Simulation summary

We ran SCAN on NV6 (space group P-31m) and found that its calculated electronic band gap is 0.00 eV.
We ran HSE06 on lithia (space group P42/mnm) (+1.5% [100] uniaxial strain, lateral dimensions fixed) and found that its calculated electronic band gap is 5.09 eV. As measured, unstrained Li2O (Fm-3m) has a band gap of 8.0 eV (single crystal).
When CuS4V2 (space group Imm2) (pressurized to 10 GPa) is calculated with HSEsol, the calculated electronic band gap is 0.00 eV. Experiment gives CuS4V2 (spinel, Fd-3m) at ambient pressure a band gap of 0 eV (a metal, no gap).
When As2CuGa3Se2 (space group P-4m2) is calculated with HSE06, the calculated electronic band gap is 0.94 eV.
We ran HSE06 on ZrAuIn2 (space group P4/mmm) and found that its calculated electronic band gap is 0.00 eV.
When chalcopyrite CuGaTe2 (space group I-42d) (+3% uniaxial strain along [110], other dimensions held) is calculated with r2SCAN, the calculated electronic band gap is 0.59 eV. Measurements on unstrained CuGaTe2 (chalcopyrite, I-42d) find a band gap of 1.18 eV.
We ran r2SCAN+rVV10 on Hf2N3Ru (space group Immm) and found that its calculated electronic band gap is 0.00 eV.
When In4GaP5 (space group R3m) (on the lattice of In4GaAs5) is calculated with HSE06, the calculated electronic band gap is 0.71 eV. Experimentally, unstrained Ga0.2In0.8P (alloy, F-43m) has a band gap of 1.54 eV (single crystal, 300 K, direct, absorption).
We ran r2SCAN on C4Ta3Ti (space group Pmmm) and found that its calculated electronic band gap is 0.00 eV.
We ran r2SCAN+SOC on AgAcPH (space group P4/nmm) (+3.6% shear strain between [100] and [001]) and found that its calculated electronic band gap is 0.27 eV.
We ran HSE06 on Al2Ga3P2Sb3 (space group R3m) ((0001)-plane biaxial strain: +0.5%) and found that its calculated electronic band gap is 0.85 eV.
We ran HSE06 on AsCd2ClI2Mg (space group Pm) (using the MgZn2AsClI2 cell parameters) and found that its calculated electronic band gap is 1.64 eV.
We ran MS-B86bl on Cu3AsSe4 (space group I-42m) and found that its calculated electronic band gap is 0.00 eV. Measurements on it find a band gap of 0.88 eV (298 K).
When Ti2SbS (space group R3m) is calculated with r2SCAN, the calculated electronic band gap is 0.00 eV.
We ran HSE06 on Al5As3InP3 (space group P3m1) ((0001)-plane biaxial strain: -1%) and found that its calculated electronic band gap is 1.14 eV.
When Al2BiLaO6 (space group R3) ((0001)-plane biaxial strain: +2%) is calculated with HSE06, the calculated electronic band gap is 4.51 eV.